{"compound": "amorphous SiO₂ with 4.1 OH/nm²", "system": "bis(ethylcyclopentadienyl)ruthenium adsorbed on a full inhibitor layer of methanesulfonic acid (bound by MeSO3H + OH* → CH3SO3* + H2O; 3.4 per nm²), less one molecule per cell,, 1.45 nm² surface unit cell", "method": "transition-state theory on HSE06-D3(BJ)//r2SCAN+rVV10", "remark": "not checked against measurements; one patch of a glass that a learned potential made; the slab has a lower form; with estimated vibrations", "Arrhenius activation energy of molecular desorption at 250 °C [eV]": 0.84, "log10 of the first-order rate constant for molecular desorption in s⁻¹ at 150 °C": 8.2, "log10 of the first-order rate constant for molecular desorption in s⁻¹ at 250 °C": 10.2, "log10 of the first-order rate constant for molecular desorption in s⁻¹ at 350 °C": 11.4}